{"formula": "SnRuCa", "sg": "P4/nmm, #129", "xc": "r²SCAN", "ρ × λ (worst axis) [×10⁻¹⁶ Ω m²]": 99.5}
{"formula": "Pt3Mg", "sg": "Cmmm, #65", "xc": "r²SCAN", "ρ × λ (worst axis) [×10⁻¹⁶ Ω m²]": 8.66}
{"formula": "Sn2AgSbSe4", "sg": "P2/m, #10", "xc": "r²SCAN+rVV10", "ρ × λ (worst axis) [×10⁻¹⁶ Ω m²]": 113}
{"formula": "BiY6As2S3", "sg": "C2/m, #12", "xc": "r²SCAN", "ρ × λ (worst axis) [×10⁻¹⁶ Ω m²]": 31.8}
{"formula": "Zn5Ag4Sr2", "sg": "Fmmm, #69", "xc": "r²SCAN", "ρ × λ (worst axis) [×10⁻¹⁶ Ω m²]": 15.7}
{"formula": "RuO2", "sg": "P21/c", "xc": "r²SCAN", "ρ × λ (worst axis) [×10⁻¹⁶ Ω m²]": 103}
{"formula": "Al3Cu2Mn", "sg": "P4/mmm, #123", "xc": "r²SCAN", "ρ × λ (worst axis) [×10⁻¹⁶ Ω m²]": 16.0, "spin polarization of the current [%]": 22}
{"formula": "Ca3Tl5Cl12", "sg": "P-62m, #189", "xc": "r²SCAN+rVV10", "ρ × λ (worst axis) [×10⁻¹⁶ Ω m²]": 257}
{"formula": "ZrYSr2As4", "sg": "P2/m, #10", "xc": "r²SCAN+rVV10", "ρ × λ (worst axis) [×10⁻¹⁶ Ω m²]": 51.5}
{"formula": "Cu2Pd5Ca2Ge", "sg": "P4/mbm, #127", "xc": "r²SCAN", "ρ × λ (worst axis) [×10⁻¹⁶ Ω m²]": 26.9}
{"formula": "SnNiTi", "sg": "Pnma, #62", "xc": "r²SCAN", "ρ × λ (worst axis) [×10⁻¹⁶ Ω m²]": 26.8}
{"formula": "Ga3PdSr", "sg": "I4mm, #107", "xc": "r²SCAN", "ρ × λ (worst axis) [×10⁻¹⁶ Ω m²]": 16.3}
{"formula": "Ca5AuGa2", "sg": "I4/mcm", "xc": "r²SCAN", "ρ × λ (worst axis) [×10⁻¹⁶ Ω m²]": 29.6}
{"formula": "ordered ScSb0.75P0.25", "sg": "Cmmm, #65", "xc": "r²SCAN", "ρ × λ (worst axis) [×10⁻¹⁶ Ω m²]": 58.8}
{"formula": "Zn2Rh5Y2Sb", "sg": "P4/mbm, #127", "xc": "r²SCAN", "ρ × λ (worst axis) [×10⁻¹⁶ Ω m²]": 31.3}
{"formula": "V3CrSe8", "sg": "R-3m, #166", "xc": "r²SCAN+rVV10", "ρ × λ (worst axis) [×10⁻¹⁶ Ω m²]": 137, "spin polarization of the current [%]": -44}
{"formula": "In3Ag2CuLa3", "sg": "P-62m, #189", "xc": "r²SCAN", "ρ × λ (worst axis) [×10⁻¹⁶ Ω m²]": 45.9}
{"formula": "Rh2AuIn4", "sg": "R-3m", "xc": "r²SCAN", "ρ × λ (worst axis) [×10⁻¹⁶ Ω m²]": 19.4}
{"formula": "MoIrGa", "sg": "I4mm", "xc": "r²SCAN", "ρ × λ (worst axis) [×10⁻¹⁶ Ω m²]": 23.6}
{"formula": "Ir5Ti2Ge", "sg": "Pbam, #55", "xc": "r²SCAN", "ρ × λ (worst axis) [×10⁻¹⁶ Ω m²]": 38.4}
{"formula": "In2NiMg", "sg": "Cmcm, #63", "xc": "r²SCAN", "ρ × λ (worst axis) [×10⁻¹⁶ Ω m²]": 19.1}
{"formula": "In4Au4Ba3", "sg": "Immm, #71", "xc": "r²SCAN", "ρ × λ (worst axis) [×10⁻¹⁶ Ω m²]": 28.3}
{"formula": "Sr6Ga5N", "sg": "R-3c", "xc": "r²SCAN", "ρ × λ (worst axis) [×10⁻¹⁶ Ω m²]": 46.6}
{"formula": "Zn3RuLa", "sg": "P21/m, #11", "xc": "r²SCAN", "ρ × λ (worst axis) [×10⁻¹⁶ Ω m²]": 38.2}